First-principles data

Calculations on interstitial H near the interface of Hf0.5Zr0.5O2/SiO2 on Si(001) (0.7 Å into the amorphous SiO2 from interface 2, the first interface of SiO2 with Hf0.5Zr0.5O2, bonded to 1 O at charge +1, bonded to 1 Hf + 1 Zr at charge -1, Fermi level at the VBM of Si, against H2 molecules) with HISS (remark: one site in one model; the H stays a proton, with its electrons on the stack's own atoms; not checked against measurements) yield an E_f (q = 0) of 1.34 eV.